formula & case & method & remark & result \\
\hline
polar orthorhombic (Pca21) Hf0.5Zr0.5O2 with Gd on 6.25% of the cation sites and compensating vacancies on 1.56% of the O sites & (001) film, +2% epitaxial strain, one Hf15Zr15Gd2O63 SQS supercell & HSE06 on r²SCAN+rVV10 geometries & not checked against measurements; 4f levels left out & calculated electronic band gap (counting any defect levels) 4.85 eV \\
gas-phase reaction AsH2(OiPr) → AsH3 + Me2CO & - & transition-state theory on PBE0-D3(BJ) & not checked against measurements & log10 of the high-pressure-limit rate constant in s⁻¹ at 200 °C -15.4; log10 of the high-pressure-limit rate constant in s⁻¹ at 300 °C -10.4; log10 of the high-pressure-limit rate constant in s⁻¹ at 400 °C -6.9 \\
Si–Si backbond rupture by HF2⁻ in an aqueous medium at a Si(111) site modeled as a SiF-Si corner of a Si10 cage with H termination & 3 extra explicit H2O, [etchant] = 1 M, associative pathway & LC-ωPBE-D3(BJ)/SMD//B3LYP-D4 & this method missed its lab check; no saddle was found, so a constrained structure stands in for it & Gibbs free energy ΔG at 25 °C of the second transition state, in which the Si–Si bond breaks, referenced to infinitely separated reactants 102.4 kJ/mol \\
an isolated pair of neutral Kr and Lu atoms & lowest electronic state found, spin-unrestricted & scalar-relativistic r²SCAN & - & difference between the numbers of majority- and minority-spin electrons at 1.4 Å 1; difference between the numbers of majority- and minority-spin electrons at 1.5 Å 1; difference between the numbers of majority- and minority-spin electrons at 1.6 Å 1; difference between the numbers of majority- and minority-spin electrons at 1.8 Å 1; difference between the numbers of majority- and minority-spin electrons at 2 Å 1; difference between the numbers of majority- and minority-spin electrons at 2.2 Å 1 \\
gas-phase ligand exchange Ir(EtCp)(chd) + AlH3 → IrH(chd) + AlH2(EtCp) & chd: 1,3-cyclohexadiene & PBE0-D3(BJ)//ωB97X-D3(BJ) & not checked against measurements & TS enthalpy at 298 K relative to separated reactants (singlet pathway, step 1 of 2) 27.5 kJ/mol \\
Al-terminated θ-CuAl2(110) with 16.0 O atoms per nm², deposited at random and annealed & mean of 2 samples, cut with its top layer 1.35 Å above the next (Al) layer, termination variant 1, 163 Å² surface cell & r²SCAN + Boltzmann transport & this method missed its lab check on pure metals & surface diffuseness 1 − p (0 = fully specular) 0.708; thickness-normalized surface resistivity contribution, Δρ·t per surface, thick film, current-direction average 9.27 μΩ cm nm; resistivity increase due to surface scattering times film thickness, per surface, for thick films carrying current along [001] 9.03 μΩ cm nm; resistivity increase due to surface scattering times film thickness, per surface, for thick films carrying current along [1-10] 9.49 μΩ cm nm \\
F-decorated O vacancy near the interface of amorphous SiO2 on amorphous InGaZnO4 (interface model 2) & depth in a-InGaZnO4 = 1.2 Å, relative to interface 1 & HSE06 & one site in one model; the defect moves or rebonds away from this site; a nearby site is lower; a lower structure may be missing; not checked against measurements & passivation reaction energy referenced to F2 molecules, with the Fermi level at mid-gap of amorphous InGaZnO4 (negative = exothermic) -2.78 eV; reaction energy of passivation by HF with release of 1/2 H2, Fermi level at midgap of amorphous InGaZnO4 (negative = exothermic) 0.12 eV \\
anatase titanium(IV) oxide & Al–N defect pair (Al_Ti–N_O), energetically preferred configuration in each charge state & HSE06 & an unsure charge correction; the pair may not be bound; the supercell may bias an open shell's anisotropy; a charge isn't stable at this strain; not checked against measurements & defect level E(+1/-2) − Ev, (001) biaxial strain of +2% 2.342 eV \\